## Ti3NiSi4 (Pm), +0.75% uniaxial strain along [001]
DFT-PBE results
D(E) averaged from about 0.2 eV below to about 0.2 eV above EF: 0.586 states/eV per atom
E_strain: 0.138 meV per atom
σ (uniaxial, tension positive): 0.272 GPa